LAK on r2SCAN geometries predicts that an O atom (bonded to 1 In and 2 Ga; 2.49 Å from the defect) at interstitial H (charge -1; as H on metal; nearest metals In at 1.8 Å, Ga at 1.9 Å, Ga at 2.6 Å, In at 2.7 Å and Ga at 3.2 Å) in amorphous In-Ga-O with In:Ga = 1:2 (remark: such values missed their lab check; a learned potential made the glass; usually not the lowest form at this charge) has a ¹⁷O NMR quadrupolar coupling parameter C_Q of 4.03 MHz.
LAK on r2SCAN geometries predicts that an H atom (neighbours Ga at 1.71 Å (which has 4 O), Ga at 1.74 Å (4 O); nearest O at 2.27 and 2.34 Å) at an O vacancy with one H 2.9 Å away (charge -1; as H on metal; the missing O was bonded to 4 Ga; the metals nearest to the vacant site are Ga at 1.4 Å, Ga at 1.5 Å, Ga at 2.4 Å, Ga at 3.5 Å and Ga at 3.8 Å) in amorphous In-Ga-O with In:Ga = 1:5 (remark: such values missed their lab check, which had only other elements; a learned potential made the glass; metals trap two of the electrons, and in HSE06 such forms are almost never as stable as charge +1) has a quadrupolar coupling C_Q(²H) of 0.048 MHz and a quadrupolar asymmetry parameter η_Q of 0.88.
r2SCAN gives a free-standing (100) slab, 1.68 nm thick, of PdSi [Pnma, no. 62] (24 atomic layers, both faces Si-terminated and cut 0.97 Å above the next Pd layer) a relaxed interlayer spacing d_1,2 (layers numbered from the top) of 0.932 Å, an interplanar spacing after geometry optimisation (planes 2 and 3 from the top, negative owing to their interchange) of -0.026 Å and a relaxed interlayer spacing d_3,4 (layers numbered from the top) of 0.912 Å.
r2SCAN+rVV10//rev-vdW-DF2 gives N2O on Ir(111) with 1.9 hfac nm⁻² preadsorbed (1.61 nm² cell, hfac: hexafluoroacetylacetonate) (remark: the same calculation in rev-vdW-DF2 missed its lab check on clean surfaces) an adsorption energy E_ads (negative = bound) of -0.73 eV.
HSE06 gives Ge on Si's site next to Mg on Si's site in alpha-quartz SiO2 [P3221] (charge -1, spin 1/2, about C1 symmetry, nucleus: O with 2 Si at 1.61 to 1.63 Å, 5.01 Å from the atom with the most spin) (remark: HSE06, which gave the structure, may spread the hole too far) a ¹⁷O isotropic hyperfine coupling constant of -0.67 MHz, a ¹⁷O anisotropic HFCC A_aniso (A∥ = A_iso + 2A_aniso) of -4.95 MHz, an oxygen-17 quadrupole coupling constant (QCC) of -5.35 MHz, an electric field gradient asymmetry parameter of 0.32, an atomic spin population (Voronoi partitioning) of 0.026 electrons and an integrated p spin density inside the atomic PAW sphere of 0.024 electrons.
PBEsol ΔSCF on r2SCAN+rVV10 geometries gives a surface O atom (bonded to H and Sn, and to Al of the adsorbate; donating an H bond to O; 0.1 Å above the adsorbate-free surface's top heavy atom) beside the adsorbed product of the step O-H* + AlMe3 → O-AlMe2* + CH4 on hydroxylated rutile SnO2(110), with 4.7 terminal OH and 4.7 bridging OH per nm² (coverage 0.78 per nm²) (remark: its lab check passed, but had no case like this; the product may have lower forms) a BE(O 1s) relative to E_vac of the surface prior to adsorption (single-line experimental calibration) of 537.35 eV and an O 1s binding energy shift relative to the substrate peak of 1.41 eV.
harmonic transition-state theory on rev-vdW-DF2 gives CH3OH* + O* → CH3O* + OH* on Mo(110) (10.7 O/nm² precoverage) (1.12 nm² cell) (remark: this method missed its lab check on clean surfaces' barriers; the layer has a lower arrangement that the search missed; the layer rearranges into a higher form than its reference, and a lower one may exist) a log10 of the forward rate constant in s⁻¹ at 200 °C, per site at unit coverages of 7.0, a log10 of the forward rate constant in s⁻¹ at 300 °C, per site at unit coverages of 8.0 and a log10 of the forward rate constant in s⁻¹ at 400 °C, per site at unit coverages of 8.6.
PBEsol gives sulfur substituted on an Si site at the coincidence interface of tetragonal MoSi2(110) with TiN(001) (one solute atom per 1.06 nm², matched at 6:12 surface cells, rotated by 1.7°, TiN strained by 2.7% and -3.8%) (remark: the same calculation in r2SCAN missed its lab check; an idealized interface, with no sites tried inside the TiN) a Rice-Wang strengthening energy per solute atom (positive = strengthening, negative = embrittling), solute remaining on the MoSi2 surface of -0.62 eV.
PBEsol ΔSCF on r2SCAN+rVV10 geometries predicts that a surface O atom (bonded to H and Ti, and to Ti of the adsorbate; donating an H bond to O; 0.1 Å above the adsorbate-free surface's top heavy atom) beside reacted Ti(NMe2)4 (turned into C8H25N4Ti (with H from the slab, on O)) on TiO2(001) (anatase, hydroxylated, terminal OH at 4.7 nm⁻²) (coverage 0.78 per nm²) (remark: its lab check passed, but had no case like this; the real surface's full reconstruction is left out; other products may be lower) has a BE(O 1s) relative to E_vac of the surface prior to adsorption (single-line experimental calibration) of 536.31 eV and an O 1s binding energy shift relative to the substrate peak of 0.62 eV.
RPBE on r2SCAN geometries predicts that the Rh interstitial in CoSi2 [Fm-3m, no. 225] (remark: not checked against measurements; it pushes an atom of Co off its site) has an E_sol(Rh) vs. bulk Rh of -0.68 eV.
RPBE on rescaled PBEsol geometries predicts that a free-standing 1.34 nm diameter [0001] nanowire of Co [P63/mmc] (54 atoms per repeat) (remark: not checked against measurements) has an excess energy with respect to bulk at 0 K of 0.437 eV/atom and a (E − E_bulk)/A at 0 K (A the nominal surface area) of 2.16 J/m2.
PW6B95-D3(BJ)//ωB97X-D3(BJ) gives the product complex of the gas-phase abstraction Sc(N(CH3)2)3 + O → Sc(CH3NCH2)(N(CH3)2)2 + OH (triplet) (remark: not checked against measurements) a ΔH(298 K) relative to separated reactants of -395.0 kJ mol⁻¹.
HSE06-D3(BJ)//r2SCAN+rVV10 with a CCSD(T) cluster correction gives the etch step (*Ge)GeH3 → *GeH + GeH2(g) (GeH2 leaving; once the site has reacted with 2 H2) on Si0.5Ge0.5(100)-2×1 with one H saturating the dangling bond of each dimer atom (1.22 nm² cell) (remark: r2SCAN+rVV10 missed its lab check on barriers; a lower path may exist; one random arrangement of the alloy; the products lie above the transition state; the saddle covers only part of the step) an energy barrier of 1.62 eV and an overall activation energy (maximum energy rise from any state to any later state, desorption included) of 2.12 eV.
PBEsol predicts that polar orthorhombic (Pca21) Hf0.5Zr0.5O2 with N on 3.12% of the anion sites and compensating vacancies on 1.56% of the O sites ((111) film at 0% biaxial strain, one quasi-random Hf16Zr16O61N2 cell, uniform polarization reversal through the tetragonal structure) (remark: the same calculation in r2SCAN+rVV10 missed its lab check; real films switch at far lower fields) has an intrinsic coercive field for forward switching, from the steepest slope of the energy path of 12.5 MV/cm and an intrinsic coercive field from max. dE/dP along the path, backward switching of 9.3 MV/cm.
r2SCAN gives cubic SrTiO3 (Pm-3m) with Cl on 2.08% of the O sites (1.0×10²¹ cm⁻³) (periodic array of neutral dopants, at the undoped r2SCAN lattice, no spin-orbit coupling) (remark: not checked against measurements; forms that distort the whole host were lower) a Fermi level relative to the conduction band minimum in the rigid-band model of the undoped host with the same number of electrons of 0.151 eV and a DOS at the Fermi level in the rigid-band approximation (undoped host, same electron density) of 1.3e+22 per eV per cm³.
HSE06 on r2SCAN geometries predicts that an O atom (neighbours Zn at 1.91 Å (which has 4 O), Zn at 1.97 Å (4 O), In at 2.20 Å (4 O), In at 2.33 Å (4 O); 2.63 Å from the defect) at an O vacancy with one H 2.5 Å away (charge -1; as H on metal; the missing O was bonded to 3 In and 1 Zn; the metals nearest to the vacant site are In at 1.6 Å, In at 1.8 Å, Zn at 2.7 Å, In at 2.7 Å and In at 3.3 Å) in amorphous In-Ga-Zn-O (In:Ga:Zn = 5:1:3) (remark: such values missed their lab check; a learned potential made the glass; metals trap two of the electrons, and in HSE06 such forms are almost never as stable as charge +1) has a ¹⁷O NMR quadrupolar coupling parameter C_Q of 2.97 MHz and a quadrupolar asymmetry parameter η_Q of 0.63.